Calculated properties

Compound; Case; Functional; Remark; log10(R_W(110)/R_SiO2) for uptake at 150 °C; log10(R_W(110)/R_SiO2) for uptake at 250 °C; log10(R_W(110)/R_SiO2) for uptake at 350 °C
bare tungsten(110) versus amorphous SiO2, OH coverage 4.1 nm⁻²; initial uptake of W(CO)6 with no inhibitor, precursor partial pressure 10 Pa; transition-state theory on optB88-vdW//r²SCAN+rVV10 (no better than guessing on published processes); "r2SCAN+rVV10 missed its lab check on sticking probabilities; first steps on ideal surfaces, not a film's selectivity; one patch of a glass that a learned potential made; the slab has a lower form; this approach missed its lab check on selectivity; uptake on W(110) may be too high"; 9.5; 8.5; 7.9